{"formula": "clean (-111) face of HfO2 in the monoclinic phase", "case": "surface Hf atom (bonded to 6 O, and to Cl of the adsorbate; 1.3 Å below the adsorbate-free surface's top heavy atom; one of 3 alike) beside the adsorbed product of the step SiCl4 → SiCl3* + Cl*, coverage 0.76 per nm²", "xc": "r²SCAN+rVV10", "remark": "the product may have lower forms", "smallest bonded Hf–O distance [angstrom]": 2.05, "maximum Hf–O bond length [angstrom]": 2.19, "length of the Hf-Cl bond to the adsorbed species [angstrom]": 2.55}